Computed values

- gaseous InCl2(NC4H8), name: dichloro(pyrrolidino)indium: G0W0@ωB97X-D3(BJ)//ωB97X-D3(BJ) (remark: not checked against measurements) binding energy of occupied level 20 (counted from the highest, with levels of like energy grouped) 23.9 eV, binding energy of occupied level 21 (counted from the highest, with levels of like energy grouped) 24.3 eV, binding energy of occupied level 22 (counted from the highest, with levels of like energy grouped) 25.6 eV, binding energy of occupied level 23 (counted from the highest, with levels of like energy grouped) 25.6 eV, binding energy of occupied level 24 (counted from the highest, with levels of like energy grouped) 25.9 eV, binding energy of occupied level 25 (counted from the highest, with levels of like energy grouped) 25.9 eV
- gaseous Ge(hmds)(OH), name: (bis(trimethylsilyl)amido)(hydroxo)germanium: G0W0@ωB97X-D3(BJ)//ωB97X-D3(BJ) (remark: not checked against measurements) binding energy of occupied level 20 (counted from the highest, with levels of like energy grouped) 21.8 eV, binding energy of occupied level 21 (counted from the highest, with levels of like energy grouped) 22.7 eV, binding energy of occupied level 22 (counted from the highest, with levels of like energy grouped) 24.9 eV, binding energy of occupied level 23 (counted from the highest, with levels of like energy grouped) 30.2 eV